First-principles data

Crystal; Case; Theory; Remark; Effective coordination number averaged over Al sites; Average length of the bonds formed by aluminum [angstrom]; Mean Al Bader charge [e]; Shortest Al–Al distance [angstrom]; Shortest Al–vacancy distance d(Al–V_O) [angstrom]; avg. bond-vector change (far from dopants) [angstrom]
M-phase (P21/c) ZrO2 (001) film with 6 layers of metal ions and vacuum on both sides; 2×1 cell, bare faces, 2 aluminum in place of zirconium and 1 oxygen vacancy per 54 Å² cell, dopants in the first cation layer from the surface; r2SCAN+rVV10; not checked against measurements; 4.35; 1.837; 2.49; 3.58; 2.31; 0.01